When a periodically ordered alloy containing 1 C_P per 8 P lattice sites in InP (indium phosphide) (space group No. 216) (neutral In8P7C cell of symmetry F-43m, in shear on (111) along [11-2], other stresses relaxed) is calculated with HSE06 on r²SCAN geometries (remark: on a coarse k-mesh that may miss the band edges), the Eg at the highest stress reached in r2SCAN (highest filled to lowest empty state, 0 if the impurity supplies carriers) is 0.00 eV.
When TiO2 (titanium oxide) (space group No. 136) (rutile-type structure, in shear on (110) along [001], other stresses relaxed) is calculated with HSE06 on r²SCAN geometries (remark: past the first instability in r2SCAN; on a coarse k-mesh that may miss the band edges), the band-gap energy at the highest point of the r2SCAN stress–strain curve is 2.92 eV.